Simulation summary

compound & space group & system & functional & remark & result \\
\hline
decomposition of surface-bound RuCl2(CO) to surface-bound RuCl2 and CO on aluminum-terminated RuAl(100) & - & - & harmonic transition-state theory on rev-vdW-DF2 & this method missed its lab check on barriers; the saddle has no imaginary mode on a rigid slab & log10 of the forward rate constant in s⁻¹ (200 °C) -8.4; log10 of the forward rate constant in s⁻¹ (300 °C) -4.5; log10 of the forward rate constant in s⁻¹ (400 °C) -1.8; log10 of the backward rate constant in s⁻¹ (300 °C, per site at unit coverages) 7.8 \\
reactant complex of the gas-phase ligand exchange Pt(acac)2 + AlH(CH3)2 → PtH(acac) + Al(acac)(CH3)2 & - & singlet; acac: acetylacetonate & ωB97X-D3(BJ) & - & Al-O distance (bond that the reaction forms) 2.03 Å; Al-O Mayer bond order (bond that the reaction forms) 0.35 \\
elementary step CH3CH* + * → CH3* + CH* on tetragonal MoSi2(112) with Si termination & - & - & rev-vdW-DF2 & - & C-C distance in the transition state (breaking bond) 2.06 Å; magnitude of the transition state's imaginary frequency (rigid slab) 544 cm-1; net Bader charge on the adsorbate in the transition state -1.44 e; zero-point correction to the forward barrier -0.09 eV \\
Si(100)-(2×1) surface with every surface dimer terminated by one Cl per atom & - & etch step (*Si)SiCl3 + Cl(g) → *Si• + SiCl4(g) (Cl• breaking the last Si-Si back bond; once the site has reacted with 2 Cl2; Ge in place of one of the site's Si neighbours), lateral cell area of 1.18 nm² & HSE06-D3(BJ)//r²SCAN+rVV10 & not checked against measurements; includes the strain of a crowded layer & desorption energy of the gaseous product 0.41 eV \\
beta-Si3N4 (0001) surface, 6.0 NH2/nm² + 6.0 NH/nm² & - & reaction N-SiHCl2* + NH3 → N-SiHCl(NH2)* + HCl (co-reactant's ligand exchange; following N-H* + SiHCl3 → N-SiHCl2* + HCl; the grafted Si is bonded to one NH of the surface), 1.50 nm² slab cell & ωB97M-V//r²SCAN+rVV10 & not checked against measurements & adsorption energy before reaction (negative if bound) -0.37 eV; reaction energy (from the separated reactants to the separated products) 0.45 eV; reaction energy (from the separated reactants to the separated products, at the best site found) 0.39 eV; reaction energy (from the separated reactants to the adsorbed products, before desorption) 0.14 eV; desorption energy of the gaseous product 0.31 eV \\
monoclinic zirconium(IV) oxide & P21/c, #14 & C–H defect pair (C_O–H_i), charge +3, at a 3-fold site of O, C1 symmetry, local vibrational mode: the 3rd highest of 5, a bend or wag of H across its bond to C & PBEsol at r²SCAN's lattice & - & harmonic wavenumber 1091 cm-1 \\
(11-20) face of alpha-AlF3 & - & reaction Al* + F* + Al(CH3)3(g) → Al(CH3)* + AlF(CH3)2(g) at a top Al atom (originally bonded to 5 F), lateral cell area of 1.39 nm² & HSE06-D3(BJ)//r²SCAN+rVV10 & not checked against measurements & reaction energy of the ligand's uptake -0.32 eV \\
amorphous In-Ga-Zn oxide (In:Ga:Zn = 5:1:3) & - & O atom (bonded to 4 In; 3.26 Å from the defect) at an O vacancy (charge +2; the missing O was bonded to 2 In, 1 Ga and 1 Zn; nearest metals In at 2.3 Å, In at 2.3 Å, Zn at 2.5 Å, Ga at 2.9 Å and In at 3.3 Å) & HSE06 on r²SCAN geometries & such values missed their lab check; a learned potential made the glass; the structure isn't a minimum in HSE06; includes a lasting rearrangement of the glass & quadrupole coupling C_Q of ¹⁷O -2.74 MHz \\
monoclinic HfZrO4 (hafnium zirconate) & Pc, #7 & Br diffusing interstitially, an ordered alloy, path: the lowest for long-range travel along one line, charge +1 & DFT (r2SCAN) & a rival form or path lies close; not checked against measurements & migration volume (positive if pressure raises the barrier) -1.4 Å³; slope of the migration barrier with tensile biaxial strain in the (001) plane 121 meV/%; slope of the migration barrier with tensile strain under uniaxial stress along [100] 33 meV/% \\
P42/nmc-phase ZrO2 whose cation sites are 12.5% Sc and whose anion sites are 6.25% F & - & 0 GPa, Zr28Sc4O60F4 quasirandom supercell, single configuration & DFT (LDA) & the same calculation in r2SCAN+rVV10 missed its lab check & mean static permittivity (at fixed strain) 41.4; lowest principal static permittivity (at fixed strain) 20.5; middle principal static permittivity (at fixed strain) 46.2; highest principal static permittivity (at fixed strain) 57.5 \\
surface reaction HCHO* → CH2* + O* on the Ni-terminated δ-Ni2Si(100) surface (axes b < a < c) & - & - & r²SCAN+rVV10//rev-vdW-DF2 & not checked against measurements & reaction energy (each species adsorbed separately) -0.64 eV \\
isolated system of one neutral ruthenium atom and one neutral platinum atom & - & lowest-energy state found, with respect to the isolated atoms & scalar-relativistic PBE0 & not checked against measurements & interaction energy (0.9 Å apart) 413.1 eV; interaction energy (1 Å apart) 248.3 eV \\